Calculated properties

additional H adatom on Mo(110) already carrying 8.0 H atoms/nm², A = 1.12 nm² by rev-vdW-DF2 → shortest H-Mo distance (adsorbate H, surface Mo) 1.90 Å